First-principles data

We ran rev-vdW-DF2 on r2SCAN+rVV10 geometries on the reaction As-As + H2O → As-OH + H-As of one molecule with one As-As bond in non-crystalline As2Se3 (at one 2.55 Å bond picked as typical, with the attacked As bonded to 2 Se and 1 As, and the leaving As to 2 Se and 1 As at angles of 101° and 103° to the bond) (remark: not checked against measurements; a learned potential made the glass) and found that its energy of the pre-reaction complex relative to the gas-phase molecule and the bare glass is -0.61 eV.

When an O atom (bonded to 2 Ga and 1 Zn; 3.44 Å from the defect) at an O vacancy holding one H (charge +1; as H on metal; the missing O was bonded to 1 In and 2 Zn; nearest metals Zn at 1.9 Å, In at 2.1 Å, Zn at 2.4 Å, Zn at 3.0 Å and Zn at 3.0 Å) in amorphous In-Ga-Zn oxide (In:Ga:Zn = 1:3:6) is calculated with r²SCAN (remark: such values missed their lab check; a learned potential made the glass), the ¹⁷O C_Q is 5.49 MHz and the EFG asymmetry parameter η is 0.46.